Computed values

binary-encounter-Bethe (BEB) theory on Hartree-Fock orbitals with an ωB97M-V threshold gives gaseous BMe(NEtMe) (name: (ethylmethylamido)(methyl)boron) (remark: not checked against measurements) a total ionisation cross section σ_ion for 50 eV electrons of 14.3 Å², a total ionisation cross section σ_ion for 70 eV electrons of 15.1 Å², a total ionisation cross section σ_ion for 100 eV electrons of 14.7 Å², a total ionisation cross section σ_ion for 200 eV electrons of 11.6 Å², a total ionisation cross section σ_ion for 500 eV electrons of 6.79 Å² and a total ionisation cross section σ_ion for 1000 eV electrons of 4.11 Å². binary-encounter-Bethe (BEB) theory on Hartree-Fock orbitals with an ωB97M-V threshold gives gaseous Mo(NtBu)(NH2) (name: amido(tert-butylimido)molybdenum) (remark: not checked against measurements; Hartree-Fock's electronic state may differ from DFT's) a total ionisation cross section σ_ion for 50 eV electrons of 18.9 Å², a total ionisation cross section σ_ion for 70 eV electrons of 20.0 Å², a total ionisation cross section σ_ion for 100 eV electrons of 19.6 Å², a total ionisation cross section σ_ion for 200 eV electrons of 15.6 Å², a total ionisation cross section σ_ion for 500 eV electrons of 9.23 Å² and a total ionisation cross section σ_ion for 1000 eV electrons of 5.60 Å². binary-encounter-Bethe (BEB) theory on Hartree-Fock orbitals with an ωB97M-V threshold gives gaseous HfH2Cl (name: chlorodihydridohafnium) (remark: not checked against measurements; Hartree-Fock's electronic state may differ from DFT's) a total ionisation cross section σ_ion for 50 eV electrons of 8.60 Å², a total ionisation cross section σ_ion for 70 eV electrons of 8.74 Å², a total ionisation cross section σ_ion for 100 eV electrons of 8.24 Å², a total ionisation cross section σ_ion for 200 eV electrons of 6.28 Å², a total ionisation cross section σ_ion for 500 eV electrons of 3.58 Å² and a total ionisation cross section σ_ion for 1000 eV electrons of 2.15 Å². binary-encounter-Bethe (BEB) theory on Hartree-Fock orbitals with an ωB97M-V threshold gives gaseous Ru(dmae) (name: (2-dimethylaminoethoxo)ruthenium) (remark: not checked against measurements; Hartree-Fock's electronic state may differ from DFT's; a ground state's spin is unsure) a total ionisation cross section σ_ion for 50 eV electrons of 20.2 Å², a total ionisation cross section σ_ion for 70 eV electrons of 21.4 Å², a total ionisation cross section σ_ion for 100 eV electrons of 21.1 Å², a total ionisation cross section σ_ion for 200 eV electrons of 17.1 Å², a total ionisation cross section σ_ion for 500 eV electrons of 10.2 Å² and a total ionisation cross section σ_ion for 1000 eV electrons of 6.23 Å². binary-encounter-Bethe (BEB) theory on Hartree-Fock orbitals with an ωB97M-V threshold predicts that gaseous Fe(CO)3(PH3) (name: tricarbonyl(phosphine)iron) (remark: not checked against measurements; Hartree-Fock's electronic state may differ from DFT's; a ground state's spin is unsure) has a total ionisation cross section σ_ion for 50 eV electrons of 12.9 Å², a total ionisation cross section σ_ion for 70 eV electrons of 14.4 Å², a total ionisation cross section σ_ion for 100 eV electrons of 14.7 Å², a total ionisation cross section σ_ion for 200 eV electrons of 12.7 Å², a total ionisation cross section σ_ion for 500 eV electrons of 8.08 Å² and a total ionisation cross section σ_ion for 1000 eV electrons of 5.07 Å². binary-encounter-Bethe (BEB) theory on Hartree-Fock orbitals with an ωB97M-V threshold gives gaseous Mg(NMe2)2 (name: bis(dimethylamido)magnesium) (remark: not checked against measurements) a total ionisation cross section σ_ion for 50 eV electrons of 18.5 Å², a total ionisation cross section σ_ion for 70 eV electrons of 19.4 Å², a total ionisation cross section σ_ion for 100 eV electrons of 18.7 Å², a total ionisation cross section σ_ion for 200 eV electrons of 14.6 Å², a total ionisation cross section σ_ion for 500 eV electrons of 8.48 Å² and a total ionisation cross section σ_ion for 1000 eV electrons of 5.11 Å². binary-encounter-Bethe (BEB) theory on Hartree-Fock orbitals with an ωB97M-V threshold gives gaseous Cr(OH) (name: hydroxochromium) (remark: not checked against measurements; Hartree-Fock's electronic state may differ from DFT's) a total ionisation cross section σ_ion for 50 eV electrons of 5.29 Å², a total ionisation cross section σ_ion for 70 eV electrons of 5.57 Å², a total ionisation cross section σ_ion for 100 eV electrons of 5.54 Å², a total ionisation cross section σ_ion for 200 eV electrons of 4.68 Å², a total ionisation cross section σ_ion for 500 eV electrons of 2.95 Å² and a total ionisation cross section σ_ion for 1000 eV electrons of 1.85 Å². binary-encounter-Bethe (BEB) theory on Hartree-Fock orbitals with an ωB97M-V threshold gives gaseous Ti(OiPr)2 (name: diisopropoxotitanium) (remark: not checked against measurements; Hartree-Fock's electronic state may differ from DFT's) a total ionisation cross section σ_ion for 50 eV electrons of 20.7 Å², a total ionisation cross section σ_ion for 70 eV electrons of 22.3 Å², a total ionisation cross section σ_ion for 100 eV electrons of 22.1 Å², a total ionisation cross section σ_ion for 200 eV electrons of 18.0 Å², a total ionisation cross section σ_ion for 500 eV electrons of 10.8 Å² and a total ionisation cross section σ_ion for 1000 eV electrons of 6.58 Å². binary-encounter-Bethe (BEB) theory on Hartree-Fock orbitals with an ωB97M-V threshold predicts that gaseous Mg(NHMe)2 (name: bis(methylamido)magnesium) (remark: not checked against measurements) has a total ionisation cross section σ_ion for 50 eV electrons of 13.6 Å², a total ionisation cross section σ_ion for 70 eV electrons of 14.1 Å², a total ionisation cross section σ_ion for 100 eV electrons of 13.6 Å², a total ionisation cross section σ_ion for 200 eV electrons of 10.6 Å², a total ionisation cross section σ_ion for 500 eV electrons of 6.13 Å² and a total ionisation cross section σ_ion for 1000 eV electrons of 3.69 Å². binary-encounter-Bethe (BEB) theory on Hartree-Fock orbitals with an ωB97M-V threshold gives gaseous SnMe(OMe)2 (name: dimethoxo(methyl)tin) (remark: not checked against measurements) a total ionisation cross section σ_ion for 50 eV electrons of 14.0 Å², a total ionisation cross section σ_ion for 70 eV electrons of 15.0 Å², a total ionisation cross section σ_ion for 100 eV electrons of 14.8 Å², a total ionisation cross section σ_ion for 200 eV electrons of 11.9 Å², a total ionisation cross section σ_ion for 500 eV electrons of 7.06 Å² and a total ionisation cross section σ_ion for 1000 eV electrons of 4.30 Å². binary-encounter-Bethe (BEB) theory on Hartree-Fock orbitals with an ωB97M-V threshold gives gaseous Ti(NH2) (name: amidotitanium) (remark: not checked against measurements; Hartree-Fock's electronic state may differ from DFT's) a total ionisation cross section σ_ion for 50 eV electrons of 7.41 Å², a total ionisation cross section σ_ion for 70 eV electrons of 7.45 Å², a total ionisation cross section σ_ion for 100 eV electrons of 7.06 Å², a total ionisation cross section σ_ion for 200 eV electrons of 5.53 Å², a total ionisation cross section σ_ion for 500 eV electrons of 3.27 Å² and a total ionisation cross section σ_ion for 1000 eV electrons of 1.99 Å². binary-encounter-Bethe (BEB) theory on Hartree-Fock orbitals with an ωB97M-V threshold predicts that gaseous AlH2(NH3) (name: amminedihydridoaluminium) (remark: not checked against measurements) has a total ionisation cross section σ_ion for 50 eV electrons of 7.94 Å², a total ionisation cross section σ_ion for 70 eV electrons of 7.79 Å², a total ionisation cross section σ_ion for 100 eV electrons of 7.15 Å², a total ionisation cross section σ_ion for 200 eV electrons of 5.26 Å², a total ionisation cross section σ_ion for 500 eV electrons of 2.93 Å² and a total ionisation cross section σ_ion for 1000 eV electrons of 1.74 Å².